At the DD-PBE0 on HSE06 geometries level, the $\mathrm{Ti_{Si}}$-$\mathrm{H_{i}}$ associate in 4H-silicon carbide (4H polytype, charge 0, spin 1/2, on the quasi-cubic site of Si, about Cs symmetry, nucleus: Si with 4 C at 1.84 to 1.93 Å, 2.83 Å from the atom with the most spin) (remark: this charge is never the stable one) shows a net spin on the atom (in its Voronoi cell) of 0.017 electrons.
At the r²SCAN with HSE06 band edges level, Pd on Te's site in alpha-TeO2 (P41212) (remark: less sure for a partly filled d or f shell; a charge may not be stable; the carriers may be the host's own; the host's gap may be too narrow) shows a transition level above valence band (-3/-4) of 3.94 eV and a transition level below conduction band (-3/-4) of 0.23 eV.
According to HSE06 (partly with r²SCAN force constants) + T-matrix and Boltzmann transport, $\mathrm{Cl_{As}}$ in cubic boron arsenide (1E20 defects/cc, defect charge +2, free-carrier scattering off) (remark: the same calculation in r2SCAN missed its lab check on dopants that give free carriers; from a small supercell, whose images affect the defect strongly; rough, as an atom is too loosely held to be harmonic) has a mean phonon-defect scattering rate (1.5 THz) of 11 ns⁻¹, a mean phonon-defect scattering rate (2 THz) of 190 ns⁻¹, a mean phonon-defect scattering rate (3 THz) of 130 ns⁻¹, a mean phonon-defect scattering rate (4 THz) of 71 ns⁻¹, a mean phonon-defect scattering rate (6 THz) of 58 ns⁻¹ and a mean phonon-defect scattering rate (8 THz) of 71 ns⁻¹.
According to hybrid DFT (HSE06), a single oxygen vacancy near the interface between (100)-oriented orthorhombic Hf$_{0.5}$Zr$_{0.5}$O$_2$ and the amorphous SiO$_2$ beneath it (1.8 Å into the amorphous SiO2 from interface 1, total charge 0, reaction: Si-Si + HF → Si-F + H-Si) (remark: one path at one site in one model; an end point may not be fully relaxed; may include a change elsewhere in the stack; the path dips below its end; the products have a lower arrangement; not checked against measurements) has an energy of the final state relative to the neutral site alone and HF in the gas of -0.32 eV.
At the harmonic transition-state theory on RPBE//rev-vdW-DF2 level, the reaction Al(CH3)3* → Al(CH3)2* + CH3* on Al-terminated RuAl(100) precovered with 2.5 Me-amd per nm² (1.61 nm² cell, Me-amd: N,N'-dimethylacetamidinate) (remark: the layer rearranges into a higher form than its reference, and a lower one may exist; the reactant is unbound in this method, so this means little) shows a log10 of the forward rate constant in s⁻¹ (200 °C) of 4.0, a log10 of the forward rate constant in s⁻¹ (300 °C) of 5.6 and a log10 of the forward rate constant in s⁻¹ (400 °C) of 6.7.
According to HSE06-D3(BJ) on r²SCAN+rVV10 geometries, a bilayer of GaSe-type In2SeTe (Se-In-In-Te from the bottom) on GaSe-type In2SeTe (Te-In-In-Se from the bottom) midway between AbbA BaaB and AbbA CbbC stacking (stacking listed bottom to top, anions in uppercase) (remark: not checked against measurements; sensitive to the layer spacing, which this method didn't relax) has an energy relative to AbbA BaaB stacking of 27.88 meV per unit cell.
At the HSE06-D3(BJ)//r²SCAN+rVV10 level, the etch step *Ga + *OH + HBr(g) → *Ga-Br + H2O(g) (HBr turning OH into H2O) on hydroxylated (010) surface of β-Ga$_2$O$_3$, with terminal and bridging OH at 5.8 and 5.8 nm⁻² respectively (periodic slab with a lateral area of 1.37 nm²) (remark: not checked against measurements; a barrierless path may exist; a better way to the gas may need less; a higher saddle may lie on the way; the saddle covers only a later part of the step) shows an overall barrier (largest rise from any state to a later one, desorption included) of 1.25 eV.
According to detailed balance with unit sticking on optB88-vdW//rev-vdW-DF2, Co(EtCp)2 adsorbed on Co/Si-terminated CoSi2(110) (remark: the same calculation in rev-vdW-DF2 missed its lab check on binding energies) has a log10 of the desorption rate constant in s⁻¹ (200 °C) of 0.2, a log10 of the desorption rate constant in s⁻¹ (300 °C) of 3.4 and a log10 of the desorption rate constant in s⁻¹ (400 °C) of 5.7.